Relaxed structures from a DFT study of a neutral Te atom on Ge's site in clean Ge(001)-2×1, strained by −3.0% in its plane

They can include metastable forms and reference structures, such as a clean host or a free molecule. Learned potentials proposed many of the starting structures, and made any amorphous part.

A slab (Ge111H16Te), relaxed in r2SCAN+rVV10 with the first 32 atoms held:
128
Lattice="10.975 0 0 0 10.975 0 0 0 32.5" pbc="T T F"
H 3.304 0.56 6
H 8.791 0.56 6
H 4.928 2.184 6
H 10.415 2.184 6
H 0.56 3.304 6
H 6.047 3.304 6
H 2.184 4.928 6
H 7.671 4.928 6
H 3.304 6.047 6
H 8.791 6.047 6
H 4.928 7.671 6
H 10.415 7.671 6
H 0.56 8.791 6
H 6.047 8.791 6
H 2.184 10.415 6
H 7.671 10.415 6
Ge 4.116 1.372 7.026
Ge 9.603 1.372 7.026
Ge 1.372 4.116 7.026
Ge 6.859 4.116 7.026
Ge 4.116 6.859 7.026
Ge 9.603 6.859 7.026
Ge 1.372 9.603 7.026
Ge 6.859 9.603 7.026
Ge 0 0 8.47
Ge 5.487 0 8.47
Ge 2.744 2.744 8.47
Ge 8.231 2.744 8.47
Ge 0 5.487 8.47
Ge 5.487 5.487 8.47
Ge 2.744 8.231 8.47
Ge 8.231 8.231 8.47
Ge 1.372 1.372 9.904
Ge 6.859 1.372 9.91
Ge 4.116 4.116 9.91
Ge 9.603 4.116 9.904
Ge 1.372 6.859 9.91
Ge 6.86 6.86 9.904
Ge 4.116 9.603 9.904
Ge 9.603 9.603 9.91
Ge 2.744 0 11.342
Ge 0 2.744 11.342
Ge 8.231 5.488 11.342
Ge 5.488 8.231 11.342
Ge 8.231 -0.001 11.354
Ge 5.487 2.744 11.355
Ge 2.744 5.487 11.355
Ge -0.001 8.231 11.354
Ge 4.11 1.367 12.792
Ge 9.608 1.377 12.79
Ge 1.367 4.11 12.792
Ge 6.864 4.121 12.79
Ge 4.12 6.865 12.79
Ge 9.597 6.855 12.791
Ge 1.377 9.608 12.79
Ge 6.855 9.597 12.792
Ge 0.005 0.005 14.232
Ge 2.732 2.732 14.237
Ge 8.242 2.754 14.233
Ge 5.493 5.493 14.233
Ge 10.968 5.482 14.234
Ge 2.754 8.242 14.233
Ge 8.221 8.221 14.237
Ge 5.482 10.969 14.234
Ge 1.366 1.366 15.701
Ge 6.862 1.375 15.653
Ge 4.114 4.114 15.655
Ge 9.606 4.118 15.7
Ge 1.374 6.863 15.653
Ge 6.855 6.855 15.701
Ge 4.118 9.606 15.7
Ge 9.602 9.602 15.656
Ge 8.231 0.003 17.089
Ge 5.488 2.743 17.089
Ge 2.742 5.488 17.088
Ge 0.003 8.233 17.09
Ge 10.972 2.741 17.154
Ge 8.23 5.484 17.153
Ge 5.484 8.23 17.153
Ge 2.742 10.972 17.154
Ge 4.134 1.397 18.563
Ge 9.576 1.352 18.572
Ge 1.397 4.134 18.562
Ge 6.84 4.085 18.567
Ge 4.085 6.839 18.566
Ge 9.626 6.882 18.56
Ge 1.353 9.576 18.573
Ge 6.882 9.626 18.56
Ge 5.506 0.024 19.999
Ge 8.183 2.697 20.029
Ge 2.791 2.791 20.015
Ge 0.024 5.506 19.999
Ge 5.457 5.458 19.997
Ge 2.698 8.182 20.029
Ge 8.283 8.283 20.004
Ge 10.953 10.953 20.009
Ge 6.867 6.872 21.33
Ge 1.383 1.387 21.363
Ge 9.59 4.118 21.367
Ge 4.115 9.592 21.368
Ge 9.619 9.618 21.547
Ge 6.834 1.344 21.552
Ge 4.132 4.131 21.55
Ge 1.346 6.833 21.552
Ge 10.968 2.745 22.79
Ge 8.213 5.505 22.77
Ge 5.503 8.218 22.773
Ge 2.739 10.971 22.788
Ge 5.468 2.726 23.031
Ge 2.728 5.467 23.032
Ge 10.952 8.211 23.026
Ge 8.213 10.95 23.027
Ge 7.05 4.063 24.324
Ge 4.064 7.049 24.326
Ge 3.959 1.404 24.418
Ge 9.545 1.503 24.386
Ge 1.415 3.953 24.423
Ge 9.42 6.888 24.399
Ge 6.9 9.413 24.406
Ge 1.504 9.542 24.386
Ge 0.681 0.678 25.217
Ge 10.269 4.776 25.202
Ge 4.786 10.26 25.203
Te 5.833 5.831 25.88
Ge 8.585 3.109 26.041
Ge 3.111 8.584 26.042
Ge 2.356 2.346 26.083
Ge 7.839 7.827 26.105

A slab (Ge111H16Te), relaxed in r2SCAN+rVV10 with the first 32 atoms held:
128
Lattice="10.975 0 0 0 10.975 0 0 0 32.5" pbc="T T F"
H 3.304 0.56 6
H 8.791 0.56 6
H 4.928 2.184 6
H 10.415 2.184 6
H 0.56 3.304 6
H 6.047 3.304 6
H 2.184 4.928 6
H 7.671 4.928 6
H 3.304 6.047 6
H 8.791 6.047 6
H 4.928 7.671 6
H 10.415 7.671 6
H 0.56 8.791 6
H 6.047 8.791 6
H 2.184 10.415 6
H 7.671 10.415 6
Ge 4.116 1.372 7.026
Ge 9.603 1.372 7.026
Ge 1.372 4.116 7.026
Ge 6.859 4.116 7.026
Ge 4.116 6.859 7.026
Ge 9.603 6.859 7.026
Ge 1.372 9.603 7.026
Ge 6.859 9.603 7.026
Ge 0 0 8.47
Ge 5.487 0 8.47
Ge 2.744 2.744 8.47
Ge 8.231 2.744 8.47
Ge 0 5.487 8.47
Ge 5.487 5.487 8.47
Ge 2.744 8.231 8.47
Ge 8.231 8.231 8.47
Ge 1.372 1.372 9.904
Ge 6.86 1.372 9.911
Ge 4.115 4.115 9.91
Ge 9.603 4.116 9.904
Ge 1.372 6.86 9.911
Ge 6.859 6.859 9.903
Ge 4.116 9.603 9.904
Ge 9.603 9.603 9.911
Ge 2.744 0 11.342
Ge 0 2.744 11.342
Ge 8.231 5.488 11.341
Ge 5.488 8.231 11.341
Ge 8.232 0 11.355
Ge 5.487 2.744 11.355
Ge 2.744 5.487 11.355
Ge 0 8.232 11.355
Ge 4.11 1.366 12.791
Ge 9.609 1.377 12.792
Ge 1.366 4.11 12.791
Ge 6.864 4.122 12.79
Ge 4.122 6.864 12.79
Ge 9.597 6.855 12.792
Ge 1.377 9.609 12.792
Ge 6.855 9.597 12.792
Ge 0.011 0.011 14.237
Ge 2.737 2.737 14.234
Ge 8.237 2.751 14.232
Ge 5.5 5.5 14.234
Ge 10.963 5.476 14.234
Ge 2.751 8.237 14.232
Ge 8.226 8.226 14.236
Ge 5.476 10.963 14.234
Ge 1.376 1.375 15.703
Ge 6.858 1.369 15.65
Ge 4.119 4.119 15.652
Ge 9.599 4.112 15.701
Ge 1.369 6.858 15.65
Ge 6.863 6.863 15.703
Ge 4.112 9.599 15.701
Ge 9.607 9.607 15.658
Ge 8.233 0.006 17.09
Ge 5.488 2.742 17.084
Ge 2.742 5.489 17.083
Ge 0.006 8.233 17.09
Ge 10.972 2.743 17.156
Ge 8.235 5.49 17.156
Ge 5.49 8.235 17.156
Ge 2.743 10.972 17.156
Ge 9.584 1.345 18.575
Ge 4.143 1.391 18.562
Ge 1.392 4.143 18.562
Ge 6.84 4.085 18.56
Ge 4.086 6.84 18.56
Ge 9.635 6.885 18.566
Ge 1.346 9.584 18.575
Ge 6.886 9.635 18.565
Ge 5.536 0.051 20.018
Ge 8.211 2.721 20.014
Ge 2.756 2.756 19.996
Ge 5.44 5.44 19.992
Ge 0.052 5.536 20.018
Ge 2.722 8.211 20.014
Ge 8.274 8.273 20
Ge 10.92 10.92 20.032
Ge 6.852 6.854 21.311
Ge 1.357 1.358 21.368
Ge 9.611 4.136 21.367
Ge 4.135 9.612 21.367
Ge 4.097 4.096 21.522
Ge 6.895 1.376 21.559
Ge 1.376 6.894 21.559
Ge 9.587 9.587 21.586
Ge 8.275 5.577 22.749
Ge 2.754 0.004 22.794
Ge 0.002 2.754 22.794
Ge 5.575 8.275 22.751
Ge 5.449 2.717 23.003
Ge 2.718 5.449 23.003
Ge 10.954 8.201 23.076
Ge 8.202 10.953 23.076
Ge 6.957 4.175 24.248
Ge 4.177 6.953 24.251
Ge 4.16 1.219 24.429
Ge 9.756 1.323 24.405
Ge 1.22 4.159 24.429
Ge 9.485 6.811 24.449
Ge 6.812 9.484 24.45
Ge 1.328 9.753 24.403
Ge 2.046 2.045 25.241
Ge 9.041 3.463 25.267
Ge 3.466 9.038 25.268
Te 5.932 5.927 25.926
Ge 10.614 5.225 26.038
Ge 5.226 10.613 26.039
Ge 0.371 0.367 26.074
Ge 7.946 7.944 26.051

A slab (Ge111H16Te), relaxed in r2SCAN+rVV10 with the first 32 atoms held:
128
Lattice="10.975 0 0 0 10.975 0 0 0 32.5" pbc="T T F"
H 3.304 0.56 6
H 8.791 0.56 6
H 4.928 2.184 6
H 10.415 2.184 6
H 0.56 3.304 6
H 6.047 3.304 6
H 2.184 4.928 6
H 7.671 4.928 6
H 3.304 6.047 6
H 8.791 6.047 6
H 4.928 7.671 6
H 10.415 7.671 6
H 0.56 8.791 6
H 6.047 8.791 6
H 2.184 10.415 6
H 7.671 10.415 6
Ge 4.116 1.372 7.026
Ge 9.603 1.372 7.026
Ge 1.372 4.116 7.026
Ge 6.859 4.116 7.026
Ge 4.116 6.859 7.026
Ge 9.603 6.859 7.026
Ge 1.372 9.603 7.026
Ge 6.859 9.603 7.026
Ge 0 0 8.47
Ge 5.487 0 8.47
Ge 2.744 2.744 8.47
Ge 8.231 2.744 8.47
Ge 0 5.487 8.47
Ge 5.487 5.487 8.47
Ge 2.744 8.231 8.47
Ge 8.231 8.231 8.47
Ge 1.372 1.372 9.904
Ge 6.86 1.372 9.91
Ge 4.115 4.116 9.91
Ge 9.604 4.115 9.904
Ge 1.372 6.859 9.91
Ge 6.859 6.859 9.904
Ge 4.116 9.602 9.904
Ge 9.602 9.603 9.91
Ge 0.001 2.744 11.344
Ge 8.231 5.487 11.341
Ge 5.489 8.232 11.344
Ge 2.744 10.974 11.341
Ge 8.231 0.001 11.356
Ge 5.486 2.742 11.353
Ge 2.743 5.488 11.355
Ge -0.001 8.231 11.353
Ge 4.11 1.366 12.79
Ge 9.609 1.377 12.793
Ge 1.367 4.112 12.794
Ge 6.863 4.119 12.788
Ge 4.121 6.865 12.791
Ge 9.597 6.854 12.79
Ge 1.376 9.607 12.79
Ge 6.855 9.599 12.794
Ge 0.013 0.009 14.235
Ge 2.739 2.736 14.234
Ge 8.235 2.751 14.233
Ge 5.499 5.496 14.232
Ge 10.962 5.478 14.236
Ge 2.748 8.237 14.233
Ge 8.228 8.226 14.235
Ge 5.474 10.965 14.237
Ge 1.374 1.375 15.702
Ge 6.859 1.368 15.655
Ge 4.123 4.113 15.654
Ge 9.594 4.115 15.7
Ge 1.369 6.857 15.655
Ge 6.862 6.862 15.696
Ge 4.106 9.603 15.701
Ge 9.613 9.601 15.657
Ge 5.494 2.743 17.095
Ge 10.964 2.74 17.149
Ge 2.74 5.477 17.082
Ge 0.011 8.234 17.099
Ge 5.482 8.228 17.145
Ge 8.235 10.971 17.086
Ge 2.74 0.002 17.162
Ge 8.232 5.498 17.157
Ge 9.58 1.34 18.568
Ge 4.141 1.396 18.571
Ge 1.382 4.136 18.557
Ge 6.84 4.1 18.57
Ge 4.081 6.836 18.553
Ge 9.63 6.889 18.573
Ge 1.346 9.591 18.587
Ge 6.879 9.621 18.553
Ge 5.54 0.035 20.008
Ge 2.739 2.749 20.001
Ge 8.217 2.725 20.007
Ge 5.428 5.446 20.004
Ge 0.054 5.539 20.017
Ge 2.727 8.203 20.013
Ge 8.261 8.275 20.009
Ge 10.916 10.933 20.04
Ge 6.854 6.845 21.34
Ge 1.355 1.354 21.393
Ge 9.689 4.063 21.364
Ge 4.161 9.585 21.363
Ge 6.913 1.352 21.536
Ge 4.034 4.141 21.52
Ge 1.382 6.888 21.557
Ge 9.56 9.608 21.584
Ge 8.349 5.544 22.7
Ge 5.545 8.229 22.813
Ge 2.748 10.921 22.774
Ge 5.332 2.616 22.89
Ge 0.02 2.706 22.882
Ge 10.943 8.221 23.036
Ge 8.272 0.06 23.11
Ge 2.693 5.483 23.059
Ge 4.02 1.253 24.412
Te 6.948 4.107 24.427
Ge 9.588 6.723 24.441
Ge 4.239 6.845 24.37
Ge 1.281 9.757 24.412
Ge 6.66 9.773 24.444
Ge 9.664 1.507 24.511
Ge 1.111 4.286 24.493
Ge 1.906 2.129 25.209
Ge 7.471 7.639 25.181
Ge 3.404 8.948 25.22
Ge 0.325 0.396 26.05
Ge 5.82 5.961 26.099
Ge 5.028 10.671 26.099
Ge 8.715 3.095 26.189
Ge 10.464 5.136 26.159

A slab (Ge111H16Te), relaxed in r2SCAN+rVV10 with the first 32 atoms held:
128
Lattice="10.975 0 0 0 10.975 0 0 0 32.5" pbc="T T F"
H 3.304 0.56 6
H 8.791 0.56 6
H 4.928 2.184 6
H 10.415 2.184 6
H 0.56 3.304 6
H 6.047 3.304 6
H 2.184 4.928 6
H 7.671 4.928 6
H 3.304 6.047 6
H 8.791 6.047 6
H 4.928 7.671 6
H 10.415 7.671 6
H 0.56 8.791 6
H 6.047 8.791 6
H 2.184 10.415 6
H 7.671 10.415 6
Ge 4.116 1.372 7.026
Ge 9.603 1.372 7.026
Ge 1.372 4.116 7.026
Ge 6.859 4.116 7.026
Ge 4.116 6.859 7.026
Ge 9.603 6.859 7.026
Ge 1.372 9.603 7.026
Ge 6.859 9.603 7.026
Ge 0 0 8.47
Ge 5.487 0 8.47
Ge 2.744 2.744 8.47
Ge 8.231 2.744 8.47
Ge 0 5.487 8.47
Ge 5.487 5.487 8.47
Ge 2.744 8.231 8.47
Ge 8.231 8.231 8.47
Ge 1.371 1.373 9.904
Ge 6.859 1.371 9.91
Ge 4.115 4.116 9.91
Ge 9.603 4.115 9.904
Ge 1.372 6.858 9.911
Ge 6.859 6.86 9.904
Ge 4.116 9.603 9.904
Ge 9.603 9.603 9.91
Ge 2.743 0 11.341
Ge 0 2.745 11.344
Ge 8.231 5.487 11.341
Ge 5.488 8.232 11.344
Ge 8.231 0 11.355
Ge 5.486 2.742 11.353
Ge 2.745 5.488 11.356
Ge -0.001 8.23 11.353
Ge 4.109 1.366 12.79
Ge 9.608 1.377 12.792
Ge 1.368 4.111 12.794
Ge 6.863 4.119 12.787
Ge 4.121 6.866 12.793
Ge 9.598 6.853 12.789
Ge 1.376 9.608 12.789
Ge 6.855 9.598 12.794
Ge 0.006 0.005 14.233
Ge 2.734 2.73 14.237
Ge 8.239 2.755 14.232
Ge 5.495 5.491 14.232
Ge 10.97 5.484 14.235
Ge 2.753 8.244 14.235
Ge 8.222 8.218 14.236
Ge 5.479 10.97 14.234
Ge 1.372 1.362 15.701
Ge 6.856 1.379 15.654
Ge 4.113 4.115 15.655
Ge 9.605 4.118 15.697
Ge 1.37 6.869 15.657
Ge 6.859 6.85 15.7
Ge 4.118 9.605 15.702
Ge 9.602 9.6 15.655
Ge 10.971 2.738 17.145
Ge 5.486 2.75 17.095
Ge 2.74 5.49 17.085
Ge 0.003 8.241 17.1
Ge 5.484 8.22 17.149
Ge 8.222 10.972 17.081
Ge 8.241 5.489 17.158
Ge 2.746 10.972 17.162
Ge 9.58 1.337 18.553
Ge 4.139 1.399 18.572
Ge 1.389 4.136 18.552
Ge 6.844 4.096 18.57
Ge 4.084 6.835 18.567
Ge 9.631 6.886 18.575
Ge 1.36 9.577 18.588
Ge 6.88 9.614 18.555
Ge 8.191 2.684 20.004
Ge 2.776 2.797 20.008
Ge 0.044 5.517 20.011
Ge 5.468 5.472 20.007
Ge 2.703 8.172 20.039
Ge 8.281 8.286 20.017
Ge 5.494 10.972 19.998
Ge 10.946 10.958 20.013
Ge 9.591 4.107 21.342
Ge 1.354 1.415 21.364
Ge 6.807 6.942 21.364
Ge 4.103 9.585 21.389
Ge 6.884 1.291 21.519
Ge 4.094 4.169 21.537
Ge 1.377 6.818 21.585
Ge 9.63 9.614 21.558
Ge 8.289 5.604 22.699
Ge 2.694 0.001 22.768
Ge 10.974 2.798 22.818
Ge 5.359 2.588 22.89
Ge 5.451 8.25 22.88
Ge 10.964 8.2 23.035
Ge 2.803 5.529 23.112
Ge 8.225 10.925 23.06
Ge 3.996 1.273 24.41
Ge 9.579 1.499 24.376
Ge 1.542 3.917 24.448
Te 6.846 4.21 24.426
Ge 9.467 6.843 24.44
Ge 1.522 9.522 24.405
Ge 4.246 6.927 24.513
Ge 7.029 9.339 24.492
Ge 0.71 0.668 25.221
Ge 10.383 4.728 25.187
Ge 4.87 10.133 25.208
Ge 2.441 2.282 26.099
Ge 8.698 3.083 26.102
Ge 3.129 8.562 26.05
Ge 5.84 5.979 26.19
Ge 7.884 7.722 26.16

A slab (Ge111H16Te), relaxed in r2SCAN+rVV10 with the first 32 atoms held:
128
Lattice="10.975 0 0 0 10.975 0 0 0 32.5" pbc="T T F"
H 3.304 0.56 6
H 8.791 0.56 6
H 4.928 2.184 6
H 10.415 2.184 6
H 0.56 3.304 6
H 6.047 3.304 6
H 2.184 4.928 6
H 7.671 4.928 6
H 3.304 6.047 6
H 8.791 6.047 6
H 4.928 7.671 6
H 10.415 7.671 6
H 0.56 8.791 6
H 6.047 8.791 6
H 2.184 10.415 6
H 7.671 10.415 6
Ge 4.116 1.372 7.026
Ge 9.603 1.372 7.026
Ge 1.372 4.116 7.026
Ge 6.859 4.116 7.026
Ge 4.116 6.859 7.026
Ge 9.603 6.859 7.026
Ge 1.372 9.603 7.026
Ge 6.859 9.603 7.026
Ge 0 0 8.47
Ge 5.487 0 8.47
Ge 2.744 2.744 8.47
Ge 8.231 2.744 8.47
Ge 0 5.487 8.47
Ge 5.487 5.487 8.47
Ge 2.744 8.231 8.47
Ge 8.231 8.231 8.47
Ge 1.372 1.372 9.904
Ge 6.86 1.371 9.91
Ge 4.115 4.116 9.91
Ge 9.603 4.115 9.904
Ge 1.372 6.859 9.911
Ge 6.859 6.86 9.904
Ge 4.116 9.603 9.904
Ge 9.603 9.603 9.911
Ge 2.745 0 11.341
Ge -0.001 2.743 11.344
Ge 8.232 5.488 11.341
Ge 5.487 8.23 11.344
Ge 8.232 0.001 11.356
Ge 5.487 2.743 11.352
Ge 2.744 5.488 11.356
Ge 0 8.231 11.354
Ge 4.111 1.367 12.79
Ge 9.608 1.377 12.795
Ge 1.366 4.111 12.792
Ge 6.864 4.12 12.787
Ge 4.12 6.866 12.795
Ge 9.598 6.854 12.791
Ge 1.378 9.609 12.789
Ge 6.855 9.597 12.791
Ge 0.009 0.004 14.235
Ge 2.733 2.732 14.234
Ge 8.239 2.757 14.234
Ge 5.496 5.491 14.232
Ge 10.969 5.482 14.234
Ge 2.751 8.244 14.237
Ge 8.223 8.221 14.235
Ge 5.482 10.969 14.232
Ge 1.37 1.37 15.702
Ge 6.863 1.372 15.653
Ge 4.114 4.112 15.652
Ge 9.602 4.122 15.701
Ge 1.37 6.864 15.657
Ge 6.859 6.855 15.698
Ge 4.117 9.611 15.701
Ge 9.609 9.595 15.657
Ge 8.243 0.002 17.083
Ge 5.485 2.738 17.087
Ge 10.971 2.745 17.149
Ge 2.746 5.49 17.084
Ge 0 8.226 17.107
Ge 5.487 8.23 17.146
Ge 2.742 0 17.161
Ge 8.238 5.499 17.16
Ge 6.895 9.619 18.547
Ge 9.589 1.344 18.569
Ge 4.132 1.402 18.574
Ge 1.386 4.15 18.553
Ge 6.837 4.093 18.553
Ge 4.084 6.848 18.562
Ge 9.625 6.885 18.597
Ge 1.351 9.58 18.58
Ge 5.517 0.004 19.985
Ge 8.192 2.709 19.999
Ge 2.755 2.791 20.006
Ge 0.039 5.51 20.031
Ge 5.46 5.466 19.985
Ge 2.691 8.177 20.031
Ge 8.276 8.298 20.036
Ge 10.957 10.951 20.027
Ge 1.372 1.393 21.389
Ge 9.641 4.045 21.371
Ge 6.867 6.852 21.355
Ge 4.126 9.579 21.355
Ge 6.888 1.319 21.514
Ge 4.073 4.187 21.514
Ge 1.358 6.853 21.591
Ge 9.629 9.629 21.585
Ge 8.42 5.616 22.716
Ge 2.779 0.002 22.766
Ge 5.507 8.218 22.802
Ge 5.339 2.619 22.86
Ge 0.049 2.756 22.879
Ge 8.278 0.056 23.074
Ge 2.698 5.45 23.094
Ge 10.956 8.228 23.08
Ge 3.929 1.442 24.443
Te 6.945 4.183 24.399
Ge 3.951 7.099 24.406
Ge 6.896 9.502 24.393
Ge 1.475 9.671 24.377
Ge 9.489 1.642 24.513
Ge 1.24 4.098 24.507
Ge 9.616 6.746 24.514
Ge 0.667 0.827 25.22
Ge 4.779 10.308 25.237
Ge 6.144 6.581 25.313
Ge 8.035 7.973 26.033
Ge 2.344 2.468 26.059
Ge 10.642 5.154 26.091
Ge 3.032 8.7 26.089
Ge 8.768 3.299 26.251

A slab (Ge111H16Te), relaxed in r2SCAN+rVV10 with the first 32 atoms held:
128
Lattice="10.975 0 0 0 10.975 0 0 0 32.5" pbc="T T F"
H 3.304 0.56 6
H 8.791 0.56 6
H 4.928 2.184 6
H 10.415 2.184 6
H 0.56 3.304 6
H 6.047 3.304 6
H 2.184 4.928 6
H 7.671 4.928 6
H 3.304 6.047 6
H 8.791 6.047 6
H 4.928 7.671 6
H 10.415 7.671 6
H 0.56 8.791 6
H 6.047 8.791 6
H 2.184 10.415 6
H 7.671 10.415 6
Ge 4.116 1.372 7.026
Ge 9.603 1.372 7.026
Ge 1.372 4.116 7.026
Ge 6.859 4.116 7.026
Ge 4.116 6.859 7.026
Ge 9.603 6.859 7.026
Ge 1.372 9.603 7.026
Ge 6.859 9.603 7.026
Ge 0 0 8.47
Ge 5.487 0 8.47
Ge 2.744 2.744 8.47
Ge 8.231 2.744 8.47
Ge 0 5.487 8.47
Ge 5.487 5.487 8.47
Ge 2.744 8.231 8.47
Ge 8.231 8.231 8.47
Ge 1.372 1.371 9.904
Ge 6.86 1.371 9.91
Ge 4.115 4.116 9.91
Ge 9.603 4.116 9.904
Ge 1.372 6.859 9.91
Ge 6.859 6.859 9.905
Ge 4.116 9.604 9.905
Ge 9.603 9.603 9.91
Ge 2.743 0 11.344
Ge 0 2.744 11.342
Ge 8.232 5.488 11.344
Ge 5.487 8.231 11.343
Ge 8.231 0 11.355
Ge 5.487 2.744 11.352
Ge 2.744 5.488 11.355
Ge 0 8.231 11.354
Ge 4.111 1.369 12.79
Ge 9.608 1.377 12.792
Ge 1.367 4.11 12.792
Ge 6.864 4.118 12.79
Ge 4.119 6.866 12.793
Ge 9.598 6.857 12.793
Ge 1.377 9.606 12.793
Ge 6.856 9.596 12.793
Ge 0.009 0.008 14.233
Ge 2.739 2.738 14.236
Ge 8.236 2.75 14.236
Ge 5.498 5.497 14.23
Ge 10.967 5.479 14.233
Ge 2.748 8.236 14.24
Ge 8.227 8.226 14.24
Ge 5.477 10.965 14.23
Ge 1.375 1.369 15.697
Ge 6.858 1.363 15.656
Ge 4.117 4.124 15.656
Ge 9.6 4.118 15.697
Ge 1.366 6.856 15.663
Ge 6.86 6.858 15.7
Ge 4.115 9.605 15.7
Ge 9.609 9.607 15.663
Ge 0 2.744 17.142
Ge 5.488 2.744 17.084
Ge 2.745 5.489 17.1
Ge 0 8.231 17.103
Ge 8.23 10.973 17.1
Ge 8.238 5.495 17.157
Ge 5.488 8.231 17.15
Ge 2.737 10.967 17.157
Ge 9.592 1.348 18.565
Ge 4.135 1.397 18.557
Ge 1.384 4.14 18.565
Ge 6.84 4.091 18.557
Ge 4.078 6.861 18.575
Ge 9.62 6.89 18.584
Ge 1.355 9.572 18.584
Ge 6.897 9.601 18.575
Ge 5.495 0.002 19.984
Ge 2.732 2.732 20.007
Ge 8.243 2.756 20.007
Ge 0.041 5.531 20.013
Ge 5.48 5.485 19.984
Ge 10.935 10.932 20.013
Ge 2.714 8.209 20.06
Ge 8.261 8.253 20.06
Ge 1.337 1.348 21.403
Ge 6.987 1.251 21.449
Ge 9.638 4.14 21.403
Ge 3.988 4.236 21.449
Ge 6.844 6.849 21.421
Ge 4.131 9.613 21.421
Ge 1.36 6.86 21.58
Ge 9.616 9.603 21.58
Ge 0 2.744 22.826
Ge 8.277 5.516 22.824
Ge 5.487 8.231 22.85
Ge 2.698 10.947 22.824
Te 5.488 2.744 23.121
Ge 2.71 5.497 23.108
Ge 0 8.231 23.083
Ge 8.266 10.966 23.108
Ge 9.608 1.531 24.44
Ge 1.367 3.956 24.44
Ge 9.468 6.901 24.464
Ge 4.09 6.998 24.45
Ge 6.885 9.464 24.45
Ge 1.508 9.561 24.463
Ge 3.762 1.272 24.613
Ge 7.213 4.215 24.613
Ge 0.654 0.638 25.422
Ge 10.322 4.85 25.424
Ge 6.181 6.252 25.395
Ge 4.794 10.21 25.395
Ge 7.903 7.928 26.127
Ge 3.072 8.534 26.127
Ge 2.273 2.436 26.215
Ge 8.702 3.051 26.216

A slab (Ge111H16Te, net moment 2 μB), relaxed in r2SCAN+rVV10 with the first 32 atoms held:
128
Lattice="10.975 0 0 0 10.975 0 0 0 32.5" pbc="T T F"
H 3.304 0.56 6
H 8.791 0.56 6
H 4.928 2.184 6
H 10.415 2.184 6
H 0.56 3.304 6
H 6.047 3.304 6
H 2.184 4.928 6
H 7.671 4.928 6
H 3.304 6.047 6
H 8.791 6.047 6
H 4.928 7.671 6
H 10.415 7.671 6
H 0.56 8.791 6
H 6.047 8.791 6
H 2.184 10.415 6
H 7.671 10.415 6
Ge 4.116 1.372 7.026
Ge 9.603 1.372 7.026
Ge 1.372 4.116 7.026
Ge 6.859 4.116 7.026
Ge 4.116 6.859 7.026
Ge 9.603 6.859 7.026
Ge 1.372 9.603 7.026
Ge 6.859 9.603 7.026
Ge 0 0 8.47
Ge 5.487 0 8.47
Ge 2.744 2.744 8.47
Ge 8.231 2.744 8.47
Ge 0 5.487 8.47
Ge 5.487 5.487 8.47
Ge 2.744 8.231 8.47
Ge 8.231 8.231 8.47
Ge 1.372 1.371 9.904
Ge 6.86 1.371 9.91
Ge 4.115 4.116 9.91
Ge 9.603 4.116 9.904
Ge 1.371 6.86 9.911
Ge 6.86 6.859 9.904
Ge 4.116 9.603 9.904
Ge 9.604 9.603 9.911
Ge 2.744 0 11.343
Ge 0 2.744 11.341
Ge 8.232 5.488 11.343
Ge 5.488 8.231 11.341
Ge 8.232 0 11.355
Ge 5.488 2.744 11.353
Ge 2.744 5.488 11.355
Ge 0 8.231 11.356
Ge 4.11 1.368 12.79
Ge 9.61 1.377 12.791
Ge 1.366 4.111 12.791
Ge 6.865 4.119 12.79
Ge 4.121 6.865 12.79
Ge 9.597 6.856 12.794
Ge 1.379 9.606 12.793
Ge 6.854 9.597 12.79
Ge 0.01 0.008 14.234
Ge 2.736 2.737 14.233
Ge 8.24 2.75 14.234
Ge 5.498 5.497 14.231
Ge 10.966 5.479 14.234
Ge 2.753 8.236 14.238
Ge 8.223 8.227 14.238
Ge 5.478 10.966 14.231
Ge 1.375 1.371 15.699
Ge 6.861 1.365 15.652
Ge 4.114 4.122 15.652
Ge 9.601 4.117 15.7
Ge 1.369 6.858 15.659
Ge 6.859 6.859 15.701
Ge 4.117 9.603 15.701
Ge 9.607 9.605 15.658
Ge 8.233 0 17.095
Ge 0.001 2.744 17.148
Ge 5.487 2.744 17.076
Ge 2.743 5.488 17.095
Ge 0 8.232 17.094
Ge 8.238 5.497 17.155
Ge 5.487 8.231 17.156
Ge 2.737 10.966 17.155
Ge 4.141 1.394 18.549
Ge 6.833 4.094 18.55
Ge 9.589 1.345 18.567
Ge 1.387 4.142 18.568
Ge 4.07 6.859 18.573
Ge 9.631 6.886 18.578
Ge 1.344 9.577 18.578
Ge 6.905 9.604 18.572
Ge 5.508 0.009 19.982
Ge 2.738 2.725 19.999
Ge 8.236 2.761 19.998
Ge 0.043 5.533 20.022
Ge 5.466 5.477 19.984
Ge 2.695 8.209 20.049
Ge 8.279 8.253 20.048
Ge 10.931 10.929 20.023
Ge 6.994 1.258 21.449
Ge 1.336 1.359 21.397
Ge 9.64 4.126 21.395
Ge 6.854 6.844 21.386
Ge 4.118 9.62 21.384
Ge 3.979 4.228 21.452
Ge 1.355 6.866 21.591
Ge 9.618 9.595 21.592
Ge 10.972 2.741 22.826
Ge 8.286 5.53 22.799
Ge 5.484 8.231 22.787
Ge 2.684 10.928 22.802
Ge 8.284 0.009 23.109
Te 5.485 2.739 23.111
Ge 2.686 5.476 23.11
Ge -0.001 8.23 23.115
Ge 4.129 6.965 24.397
Ge 6.841 9.496 24.397
Ge 9.678 1.495 24.451
Ge 1.296 3.984 24.451
Ge 9.451 6.878 24.463
Ge 1.517 9.585 24.466
Ge 3.672 1.327 24.607
Ge 7.295 4.158 24.604
Ge 6.255 6.233 25.292
Ge 4.715 10.227 25.294
Ge 0.628 0.568 25.646
Ge 10.335 4.91 25.627
Ge 7.865 7.958 26.075
Ge 3.104 8.502 26.077
Ge 2.255 2.501 26.234
Ge 8.709 2.978 26.23
